According to HSE06 + one-dimensional multiphonon theory, the C interstitial (C_i) in monoclinic zirconia (total magnetization (μB): 1 for q = +1, 0 for q = 0) (remark: one charge is never the lowest (negative U); near or past the s-wave limit, so it only shows fast capture; such values missed their lab check badly, and real capture can be far faster) has a σ_n (direct multiphonon, 300 K, q = +1) of 1.3e-14 cm², a σ_n (direct multiphonon, 150 K, q = +1) of 2.4e-14 cm², a σ_n (direct multiphonon, 450 K, q = +1) of 9.4e-15 cm², an electron capture coefficient C_n at 300 K by direct multiphonon capture, initial charge state +1 of 8.8e-08 cm³/s and an apparent activation energy for thermally activated electron capture, from σ_n(T) near 300 K, capture at charge +1 of -0.02 eV.
According to HISS + one-dimensional multiphonon theory with HSE06 coupling, Re on Al's site in α-Al2O3 (R-3c) (net spin 0 μB at charge +4 and 1 μB at charge +3) (remark: an unsure charge correction; the repulsion is overstated; such values missed their lab check badly, and real capture can be far faster) has a direct MPE hole capture cross section at 300 K (initial charge +3) of 1.6e-24 cm².
At the r2SCAN + one-dimensional multiphonon theory with HSE06 coupling level, a B–vacancy defect pair (B_C–V_Si) in 4H-silicon carbide (on a hexagonal Si lattice site and a quasi-cubic C lattice site, total spin moment 2 μB in the -1 charge state and 1 μB in the -2 charge state) (remark: the same atoms are lower as another defect; from an extrapolated curve; such values missed their lab check badly, and real capture can be far faster) shows a σ_n (direct multiphonon, 300 K, q = -1) of 2.2e-18 cm².
At the r2SCAN + one-dimensional multiphonon theory with HSE06 coupling level, Li replacing Al (Li_Al) in wurtzite aluminum nitride (total magnetization (μB): 2 for q = 0, 1 for q = -1) (remark: the carrier changes its orbital on the way; from an extrapolated curve; such values missed their lab check badly, and real capture can be far faster) shows a direct MPE hole capture cross section at 300 K (initial charge -1) of 2.2e-14 cm².
At the HSE06 + one-dimensional multiphonon theory level, F replacing O (F_O) in wurtzite beryllium oxide (P6_3mc, #186) (total magnetization (μB): 1 for q = 0, 0 for q = -1) (remark: one charge is never the lowest (negative U); near or past the s-wave limit, so it only shows fast capture; such values missed their lab check badly, and real capture can be far faster) shows a σ_n (direct multiphonon, 300 K, q = 0) of 1.4e-13 cm², a σ_n (direct multiphonon, 150 K, q = 0) of 2.1e-13 cm², a σ_n (direct multiphonon, 450 K, q = 0) of 1.1e-13 cm², an electron capture coefficient C_n at 300 K by direct multiphonon capture, initial charge state 0 of 2.2e-06 cm³/s and an apparent activation energy for thermally activated electron capture, from σ_n(T) near 300 K, capture at charge 0 of -0.02 eV.
At the HSE06 + one-dimensional multiphonon theory level, an Al–Ni defect pair (Al_Si–Ni_i) in diamond cubic silicon (total magnetization (μB): 1 for q = 0, 0 for q = -1) (remark: other routes probably dominate; depends on where the coupling is taken; such values missed their lab check badly, and real capture can be far faster) shows a σ_n (direct multiphonon, 300 K, q = 0) of 5.5e-21 cm², a σ_n (direct multiphonon, 150 K, q = 0) of 2.1e-23 cm², a σ_n (direct multiphonon, 450 K, q = 0) of 1.1e-19 cm², an electron capture coefficient C_n at 300 K by direct multiphonon capture, initial charge state 0 of 1.1e-13 cm³/s and an apparent activation energy for thermally activated electron capture, from σ_n(T) near 300 K, capture at charge 0 of 0.20 eV.
According to HSE06 + one-dimensional multiphonon theory, a Ga–vacancy defect pair (Ga_Hf–V_O) in ordered Hf0.5Zr0.5O2 (Pc, #7) (2Hf+1Zr-coordinated O site (mean 2.11 Å), net spin polarization 1 μB in the +2 charge state and 0 μB in the +1 charge state) (remark: the host also self-traps holes; such values missed their lab check badly, and real capture can be far faster) has a direct MPE hole capture cross section at 300 K (initial charge +1) of 4.3e-18 cm², a direct MPE hole capture cross section at 150 K (initial charge +1) of 2.3e-19 cm², a direct MPE hole capture cross section at 450 K (initial charge +1) of 1.7e-17 cm², a direct multiphonon rate coefficient for hole capture at T = 300 K into the defect with initial charge q = +1 of 3.2e-11 cm³/s and an E_a(σ_p) near 300 K, q = +1 before capture of 0.10 eV.
At the DD-r2SCAN + one-dimensional multiphonon theory with HSE06 coupling level, a Li–H defect pair (Li_Ga–H_i) in beta-gallium oxide (Ga site in a shell of 4 O, mean radius 1.84 Å, charge states 0 and -1 with net moments of 1 μB and 0 μB respectively) (remark: the host also self-traps holes; from an extrapolated curve; such values missed their lab check badly, and real capture can be far faster) shows a direct MPE hole capture cross section at 300 K (initial charge -1) of 3.5e-15 cm².
At the DD-r2SCAN + one-dimensional multiphonon theory with HSE06 coupling level, Ti on Al's site in rhombohedral LaAlO3 (R-3c) (net spin 0 μB at charge +1 and 1 μB at charge 0) (remark: from an extrapolated curve; other routes probably dominate; depends on where the coupling is taken; such values missed their lab check badly, and real capture can be far faster) shows a σ_n (direct multiphonon, 300 K, q = +1) of 1.1e-17 cm².
According to HSE06 + one-dimensional multiphonon theory, Sn replacing Y (Sn_Y) in cubic yttrium oxide (Y site in a shell of 6 O, mean radius 2.28 Å, charge states +1 and 0 with net moments of 0 μB and 1 μB respectively) (remark: one charge is never the lowest (negative U); from an extrapolated curve; near or past the s-wave limit, so it only shows fast capture; such values missed their lab check badly, and real capture can be far faster) has a σ_n (direct multiphonon, 300 K, q = +1) of 3.8e-12 cm², a σ_n (direct multiphonon, 150 K, q = +1) of 8e-12 cm², a σ_n (direct multiphonon, 450 K, q = +1) of 2.3e-12 cm², an electron capture coefficient C_n at 300 K by direct multiphonon capture, initial charge state +1 of 6.2e-05 cm³/s and an apparent activation energy for thermally activated electron capture, from σ_n(T) near 300 K, capture at charge +1 of -0.03 eV.
At the HISS + one-dimensional multiphonon theory with HSE06 coupling level, a Ca–vacancy defect pair (Ca_Hf–V_O) in baddeleyite-type hafnium oxide (O site in a shell of 3 Hf, mean radius 2.08 Å, charge states +1 and 0 with net moments of 1 μB and 0 μB respectively) (remark: one charge is never the lowest (negative U); the host also self-traps holes; from an extrapolated curve; near or past the s-wave limit, so it only shows fast capture; such values missed their lab check badly, and real capture can be far faster) shows a direct MPE hole capture cross section at 300 K (initial charge 0) of 3.1e-14 cm².
According to HISS + one-dimensional multiphonon theory with HSE06 coupling, a Mg–Li defect pair (Mg_Si–Li_i) in α-quartz silica (P3_221, #154) (total magnetization (μB): 2 for q = +1, 1 for q = 0) (remark: the spin is unsure; from an extrapolated curve; such values missed their lab check badly, and real capture can be far faster) has a direct MPE hole capture cross section at 300 K (initial charge 0) of 5.4e-15 cm².
According to HISS + one-dimensional multiphonon theory with HSE06 coupling, a Cu–vacancy defect pair (Cu_Zn–V_Zn) in zincite (zinc oxide) (total magnetization (μB): 2 for q = -1, 1 for q = -2, metastable minimum for q = -1) (remark: other routes probably dominate; such values missed their lab check badly, and real capture can be far faster) has a σ_n (direct multiphonon, 300 K, q = -1) of 8.3e-22 cm².
At the DD-r2SCAN + one-dimensional multiphonon theory with HSE06 coupling level, a Fe–vacancy defect pair (Fe_Ga–V_N) in wurtzite gallium nitride (P6_3mc, #186) (total magnetization (μB): 5 for q = +1, 4 for q = 0) (remark: from an extrapolated curve; other routes probably dominate; such values missed their lab check badly, and real capture can be far faster) shows a σ_n (direct multiphonon, 300 K, q = +1) of 1.5e-21 cm².
At the DD-r2SCAN + one-dimensional multiphonon theory with HSE06 coupling level, Ru replacing Cd (Ru_Cd) in zinc-blende cadmium telluride (total magnetization (μB): 4 for q = 0, 3 for q = -1) (remark: depends on where the coupling is taken; such values missed their lab check badly, and real capture can be far faster) shows a σ_n (direct multiphonon, 300 K, q = 0) of 4.4e-22 cm².
At the DD-r2SCAN + one-dimensional multiphonon theory with HSE06 coupling level, a Se–vacancy defect pair (Se_As–V_As) in ZB gallium arsenide (total magnetization (μB): 0 for q = 0, 1 for q = -1) (remark: one charge is never the lowest (negative U); the same atoms are lower as another defect; it has rearranged away from the named sites; one vibration describes it poorly; depends on where the coupling is taken; such values missed their lab check badly, and real capture can be far faster) shows a σ_n (direct multiphonon, 300 K, q = 0) of 1.2e-20 cm².